## NiSi(010) slab in Pmmn, 8.2 Å thick
DFT-PBEsol results
mean distance to the nearest neighbour: 2.304 Å
distance between the film's outermost nuclei: 6.491 Å
shortest distance between two atoms: 2.263 Å

## CoNiSi₂(010) slab in Pmc2₁, 17.5 Å thick
DFT-PBE results
mean distance to the nearest neighbour: 2.263 Å
distance between the film's outermost nuclei: 16.50 Å
shortest distance between two atoms: 2.208 Å

## Ga2TeSe in Cm, sheet, 2 layers
PBE+D3(BJ) results
mean distance to the nearest neighbour: 2.517 Å
height between the outermost atoms: 9.091 Å

## ordered Sn₀.₅Ge₀.₅O₂(110) slab in I4₁md, 6.9 Å thick
DFT-PBEsol results
mean distance to the nearest neighbour: 1.897 Å
distance between the film's outermost nuclei: 6.644 Å
shortest distance between two atoms: 1.823 Å

## fluorite-type CoSi₂(111) slab, 18.6 Å thick
DFT-PBE results
mean distance to the nearest neighbour: 2.317 Å
distance between the film's outermost nuclei: 16.94 Å
shortest distance between two atoms: 2.298 Å

## In₃AsSb₂(101̄0) slab in P3̄m1, 10.6 Å thick
DFT-PBEsol results
mean distance to the nearest neighbour: 2.833 Å
distance between the film's outermost nuclei: 9.723 Å
shortest distance between two atoms: 2.698 Å

## Zr2TiSe6 in C2/m, sheet, 1 layer
r²SCAN+D3(BJ) results
mean distance to the nearest neighbour: 2.619 Å
height between the outermost atoms: 3.197 Å
lattice constant a: 3.719 Å
lattice constant b: 19.31 Å

## As₂Te₃, 2D form
DFT-PBEsol results
mean distance to the nearest neighbour: 2.598 Å
height between the outermost atoms: 3.227 Å
lattice constant a: 4.254 Å
lattice constant b: 12.94 Å
mean distance from Te to its 2 nearest neighbours: 2.660 Å

## LiI(110) slab in Fm3̄m, 6.3 Å thick
DFT-PBEsol results
mean distance to the nearest neighbour: 2.869 Å
distance between the film's outermost nuclei: 4.216 Å
shortest distance between two atoms: 2.779 Å

## Ta2Si in I4/mcm, (101) surface, 7.9 Å film
DFT-PBE results
mean distance to the nearest neighbour: 2.585 Å
distance between the film's outermost nuclei: 6.289 Å
shortest distance between two atoms: 2.500 Å

## W2Re, (001) film, about 13 Å thick ({110} on the underlying cubic axes), with Nb for the outermost W
DFT (LDA) results
mean distance to the nearest neighbour: 2.668 Å
height between the outermost atoms: 10.91 Å
distance from a replaced site to the nearest atom of the rest of the film: 2.664 Å

## Hf6Te5SeS6, sheet
DFT-PBEsol results
mean distance to the nearest neighbour: 2.616 Å
height between the outermost atoms: 3.741 Å
lattice constant a: 6.439 Å
lattice constant b: 11.24 Å
mean distance from Se to its 3 nearest neighbours: 2.660 Å
mean distance from Te to its 3 nearest neighbours: 2.878 Å

## delafossite PdCoO₂(112̄0) slab, 5.7 Å thick
DFT-PBE results
mean distance to the nearest neighbour: 1.892 Å
distance between the film's outermost nuclei: 4.257 Å
shortest distance between two atoms: 1.842 Å

## ordered Ta₀.₅Nb₀.₅N(112̄0) slab in P6̄m2, 5.9 Å thick
DFT-PBEsol results
mean distance to the nearest neighbour: 2.059 Å
distance between the film's outermost nuclei: 4.358 Å
shortest distance between two atoms: 1.994 Å

## HfZr2N3 in P-3m1, (10-10) surface, 11.1 Å film
DFT-PBEsol results
mean distance to the nearest neighbour: 2.164 Å
distance between the film's outermost nuclei: 9.804 Å
shortest distance between two atoms: 2.018 Å

## NbSi2, (0001) film, about 9 Å thick, with Ta for the outermost Nb
DFT-PBEsol results
mean distance to the nearest neighbour: 2.577 Å
height between the outermost atoms: 6.690 Å
distance from a replaced site to the nearest atom of the rest of the film: 2.533 Å

## trigonal Te(101̄1) slab, 8.4 Å thick
DFT-PBEsol results
mean distance to the nearest neighbour: 2.856 Å
distance between the film's outermost nuclei: 6.820 Å
shortest distance between two atoms: 2.718 Å

## BaLa2HfO6, (001) film, about 9 Å thick (on the ordered crystal's own axes), with Sc for the outermost La
DFT-PBEsol results
mean distance to the nearest neighbour: 2.113 Å
height between the outermost atoms: 7.624 Å
distance from a replaced site to the nearest atom of the rest of the film: 1.949 Å

## CaZn₂Sb₂, (101̄1)-oriented film, t ≈ 14 Å, outermost Zn atoms replaced with Sn
DFT-PBE results
mean distance to the nearest neighbour: 2.838 Å
height between the outermost atoms: 13.64 Å
distance from a replaced site to the nearest atom of the rest of the film: 2.985 Å

## alpha-Bi₂Se₃, 2D form, 1 monolayer
r²SCAN+D3(BJ) results
mean distance to the nearest neighbour: 2.894 Å
height between the outermost atoms: 7.005 Å
lattice constant a: 4.130 Å

## WSTe in R3m, 2D form, 3-layer
PBE+D3(BJ) results
mean distance to the nearest neighbour: 2.522 Å
height between the outermost atoms: 16.23 Å
mean spacing of the layers: 6.413 Å

## WPI in P6₃mc, 2D form, 1 monolayer
PBE+D3(BJ) results
mean distance to the nearest neighbour: 2.563 Å
height between the outermost atoms: 3.485 Å
lattice constant a: 3.398 Å

## CoNiSi4 in C2/m, (001) surface, 12.8 Å film
DFT (LDA) results
mean distance to the nearest neighbour: 2.268 Å
distance between the film's outermost nuclei: 11.80 Å
shortest distance between two atoms: 2.231 Å

## TiSi, (100) film, about 7 Å thick, with Ta for the outermost Ti
DFT-PBE results
mean distance to the nearest neighbour: 2.644 Å
height between the outermost atoms: 5.665 Å
distance from a replaced site to the nearest atom of the rest of the film: 2.608 Å

## SnMgTiTe4 in R3m, sheet, 2 layers
rVV10 results
mean distance to the nearest neighbour: 2.876 Å
height between the outermost atoms: 25.36 Å
mean spacing of the layers: 14.21 Å

## Ta₂NbC₃(110) slab in I4/mmm, 8.9 Å thick
DFT-PBEsol results
mean distance to the nearest neighbour: 2.123 Å
distance between the film's outermost nuclei: 6.801 Å
shortest distance between two atoms: 2.036 Å

## TiTaSi₂(010) slab in Immm, 9.1 Å thick
DFT-PBE results
mean distance to the nearest neighbour: 2.589 Å
distance between the film's outermost nuclei: 6.900 Å
shortest distance between two atoms: 2.573 Å

## Al₃P₂As(010) slab in Imm2, 17.6 Å thick
DFT-PBEsol results
mean distance to the nearest neighbour: 2.367 Å
distance between the film's outermost nuclei: 16.04 Å
shortest distance between two atoms: 2.329 Å

## TiP-type HfP(112̄0) slab in P6₃/mmc, 5.4 Å thick
DFT-r2SCAN results
mean distance to the nearest neighbour: 2.486 Å
distance between the film's outermost nuclei: 3.995 Å
shortest distance between two atoms: 2.433 Å

## hcp Ni(0001) slab, 16.1 Å thick
DFT-PBEsol results
mean distance to the nearest neighbour: 2.439 Å
distance between the film's outermost nuclei: 14.01 Å
shortest distance between two atoms: 2.432 Å

## PdNiSi2 in P21/m, (010) surface, 3.4 Å film
DFT-PBE results
mean distance to the nearest neighbour: 2.229 Å
distance between the film's outermost nuclei: 1.506 Å
shortest distance between two atoms: 2.187 Å

## LiCu2P2 in I4/mmm, (100) surface, 3.9 Å film
DFT-PBE results
mean distance to the nearest neighbour: 2.277 Å
distance between the film's outermost nuclei: 2.199 Å
shortest distance between two atoms: 2.204 Å